Computed values

Q: What does r2SCAN+rVV10 give for C$_{4}$H$_{7}$O$_{2}$N (#4)?
A: The elastic stiffness C11 is 18.7 GPa, the elastic stiffness C12 is 9.9 GPa, the elastic stiffness C13 is 23.6 GPa, the elastic stiffness C22 is 12.9 GPa, the elastic stiffness C23 is 12.8 GPa and the elastic stiffness C33 is 60.3 GPa.

Task: estimate the r2SCAN+U result for Mg3ZnV8O16 (C2).
Answer: elastic stiffness C44 91.5 GPa, elastic stiffness C55 76.7 GPa, elastic stiffness C66 91.9 GPa, elastic stiffness C15 -2.1 GPa, elastic stiffness C25 0.0 GPa and elastic stiffness C35 2.0 GPa

Task: estimate the r2SCAN result for MgTiZnGa (Pmmm).
Answer: elastic stiffness C11 143 GPa, elastic stiffness C12 76.6 GPa, elastic stiffness C13 66.1 GPa, elastic stiffness C22 166 GPa, elastic stiffness C23 27.3 GPa and elastic stiffness C33 166 GPa

Task: estimate the r2SCAN result for SrAg6Ga4 (P-6m2).
Answer: elastic stiffness C11 113 GPa, elastic stiffness C12 76.8 GPa, elastic stiffness C13 51.0 GPa, elastic stiffness C33 116 GPa and elastic stiffness C44 22.2 GPa

Q: What does r2SCAN+U give for FeLaGe$_{2}$O$_{7}$ (#14)?
A: The elastic stiffness C44 is 54.5 GPa, the elastic stiffness C55 is 53.0 GPa, the elastic stiffness C66 is 51.2 GPa, the elastic stiffness C15 is 11.0 GPa, the elastic stiffness C25 is -2.1 GPa and the elastic stiffness C35 is -27.0 GPa.

Q: What does r2SCAN give for Al$_{2}$Ag$_{2}$Ca (#139)?
A: The elastic stiffness C11 is 82.8 GPa, the elastic stiffness C12 is 54.6 GPa, the elastic stiffness C13 is 62.9 GPa, the elastic stiffness C33 is 101 GPa, the elastic stiffness C44 is 27.3 GPa and the elastic stiffness C66 is 27.2 GPa.

Task: estimate the r2SCAN result for Sn$_{2}$Sc$_{5}$As (#140).
Answer: elastic stiffness C11 135 GPa, elastic stiffness C12 32.7 GPa, elastic stiffness C13 64.8 GPa, elastic stiffness C33 76.1 GPa, elastic stiffness C44 47.4 GPa and elastic stiffness C66 46.1 GPa

Task: estimate the r2SCAN result for CaSiP$_{2}$O$_{8}$ (#12).
Answer: elastic stiffness C11 179 GPa, elastic stiffness C12 89.1 GPa, elastic stiffness C13 34.2 GPa, elastic stiffness C22 352 GPa, elastic stiffness C23 54.8 GPa and elastic stiffness C33 146 GPa

Q: What does r2SCAN give for FeP$_{3}$ (#2)?
A: The elastic stiffness C45 is 5.8 GPa, the elastic stiffness C46 is -5.0 GPa and the elastic stiffness C56 is -0.8 GPa.

Q: What does r2SCAN+U give for AlNiY$_{2}$O$_{6}$ (#14)?
A: The elastic stiffness C44 is 133 GPa, the elastic stiffness C55 is 109 GPa, the elastic stiffness C66 is 71.6 GPa, the elastic stiffness C15 is 12.8 GPa, the elastic stiffness C25 is -14.1 GPa and the elastic stiffness C35 is 6.6 GPa.

Task: estimate the r2SCAN+rVV10 result for ordered Mg$_{0.5}$Hg$_{0.5}$Se (#8).
Answer: elastic stiffness C46 -5.4 GPa

Task: estimate the r2SCAN result for ZnAgRuLa$_{2}$ (#11).
Answer: elastic stiffness C44 10.8 GPa, elastic stiffness C55 20.6 GPa, elastic stiffness C66 20.1 GPa, elastic stiffness C15 3.8 GPa, elastic stiffness C25 -5.9 GPa and elastic stiffness C35 1.8 GPa

Q: What does r2SCAN give for Cu$_{3}$GeSe$_{2}$S$_{2}$ (#5)?
A: The elastic stiffness C46 is 0.2 GPa.

Task: estimate the r2SCAN result for InY$_{3}$O (#15).
Answer: elastic stiffness C46 13.2 GPa

Q: What does r2SCAN give for SrCuAlSe3 (P21/m)?
A: The elastic stiffness C44 is 34.7 GPa, the elastic stiffness C55 is 34.0 GPa, the elastic stiffness C66 is 33.0 GPa, the elastic stiffness C15 is -4.7 GPa, the elastic stiffness C25 is 2.2 GPa and the elastic stiffness C35 is 8.3 GPa.

Task: estimate the r2SCAN result for IrCaPN (#129).
Answer: elastic stiffness C11 269 GPa, elastic stiffness C12 122 GPa, elastic stiffness C13 82.0 GPa, elastic stiffness C33 312 GPa, elastic stiffness C44 70.7 GPa and elastic stiffness C66 135 GPa

Task: estimate the r2SCAN result for GaRhNiLaSb (#129).
Answer: elastic stiffness C11 192 GPa, elastic stiffness C12 64.4 GPa, elastic stiffness C13 97.3 GPa, elastic stiffness C33 164 GPa, elastic stiffness C44 61.4 GPa and elastic stiffness C66 44.9 GPa

Q: What does r2SCAN give for BaMg3Sn2 (C2/m)?
A: The elastic stiffness C11 is 70.7 GPa, the elastic stiffness C12 is 16.1 GPa, the elastic stiffness C13 is 26.8 GPa, the elastic stiffness C22 is 85.1 GPa, the elastic stiffness C23 is 21.5 GPa and the elastic stiffness C33 is 61.5 GPa.

Q: What does r2SCAN+rVV10 give for CuC$_{6}$H$_{8}$O$_{4}$·2H$_{2}$O (#2)?
A: The elastic stiffness C24 is -3.0 GPa, the elastic stiffness C25 is 8.3 GPa, the elastic stiffness C26 is -10.3 GPa, the elastic stiffness C34 is -38.9 GPa, the elastic stiffness C35 is 38.2 GPa and the elastic stiffness C36 is -19.3 GPa.

Q: What does r2SCAN+U give for Fe$_{2}$LuO$_{4}$ (#6)?
A: The elastic stiffness C44 is 100 GPa, the elastic stiffness C55 is 80.5 GPa, the elastic stiffness C66 is 66.7 GPa, the elastic stiffness C15 is -4.8 GPa, the elastic stiffness C25 is 1.7 GPa and the elastic stiffness C35 is -3.8 GPa.

Task: estimate the r2SCAN+rVV10 result for ZrAuBa$_{2}$S$_{5}$ (#36).
Answer: elastic stiffness C44 13.1 GPa, elastic stiffness C55 37.4 GPa and elastic stiffness C66 31.0 GPa

Q: What does r2SCAN give for Sc2PdAl6 (P-3m1)?
A: The elastic stiffness C11 is 177 GPa, the elastic stiffness C12 is 51.6 GPa, the elastic stiffness C13 is 72.3 GPa, the elastic stiffness C33 is 127 GPa, the elastic stiffness C44 is 28.4 GPa and the elastic stiffness C14 is -1.4 GPa.

Q: What does r2SCAN+U give for WNiHoNaO$_{6}$ (#4)?
A: The elastic stiffness C44 is 74.8 GPa, the elastic stiffness C55 is 70.9 GPa, the elastic stiffness C66 is 79.9 GPa, the elastic stiffness C15 is 4.7 GPa, the elastic stiffness C25 is -2.5 GPa and the elastic stiffness C35 is 12.1 GPa.

Task: estimate the r2SCAN result for LaCuGe (P63/mmc).
Answer: elastic stiffness C11 166 GPa, elastic stiffness C12 45.2 GPa, elastic stiffness C13 57.2 GPa, elastic stiffness C33 108 GPa and elastic stiffness C44 48.0 GPa

Q: What does r2SCAN+rVV10 give for GaY$_{4}$PTe$_{2}$ (#10)?
A: The elastic stiffness C11 is 124 GPa, the elastic stiffness C12 is 37.2 GPa, the elastic stiffness C13 is 44.8 GPa, the elastic stiffness C22 is 117 GPa, the elastic stiffness C23 is 50.8 GPa and the elastic stiffness C33 is 112 GPa.

Task: estimate the r2SCAN result for KO$_{2}$ (#14).
Answer: elastic stiffness C44 8.1 GPa, elastic stiffness C55 26.5 GPa, elastic stiffness C66 7.7 GPa, elastic stiffness C15 -7.3 GPa, elastic stiffness C25 3.3 GPa and elastic stiffness C35 1.4 GPa

Q: What does r2SCAN give for Cs2KPdF6 (I4/mmm)?
A: The elastic stiffness C11 is 61.5 GPa, the elastic stiffness C12 is 37.1 GPa, the elastic stiffness C13 is 17.9 GPa, the elastic stiffness C33 is 77.8 GPa, the elastic stiffness C44 is 12.6 GPa and the elastic stiffness C66 is 27.0 GPa.

Task: estimate the r2SCAN result for Ba$_{2}$CdH$_{6}$P$_{4}$O$_{16}$ (#14).
Answer: elastic stiffness C46 -3.5 GPa

Task: estimate the r2SCAN result for ScPd2Zn2 (C2/m) (remark: elastically unstable).
Answer: elastic stiffness C44 20.1 GPa, elastic stiffness C55 38.6 GPa, elastic stiffness C66 24.5 GPa, elastic stiffness C15 -22.1 GPa, elastic stiffness C25 -27.2 GPa and elastic stiffness C35 -9.7 GPa

Task: estimate the r2SCAN+rVV10 result for Sn$_{3}$F$_{8}$ (#14).
Answer: elastic stiffness C11 34.4 GPa, elastic stiffness C12 19.7 GPa, elastic stiffness C13 24.3 GPa, elastic stiffness C22 61.2 GPa, elastic stiffness C23 26.5 GPa and elastic stiffness C33 82.4 GPa

Task: estimate the r2SCAN result for Hf3CAs (Cmcm).
Answer: elastic stiffness C11 332 GPa, elastic stiffness C12 106 GPa, elastic stiffness C13 100 GPa, elastic stiffness C22 234 GPa, elastic stiffness C23 124 GPa and elastic stiffness C33 326 GPa

Q: What does r2SCAN give for LaAgGa (C2/m)?
A: The elastic stiffness C44 is 27.4 GPa, the elastic stiffness C55 is 25.9 GPa, the elastic stiffness C66 is 35.9 GPa, the elastic stiffness C15 is 11.5 GPa, the elastic stiffness C25 is 6.3 GPa and the elastic stiffness C35 is 6.2 GPa.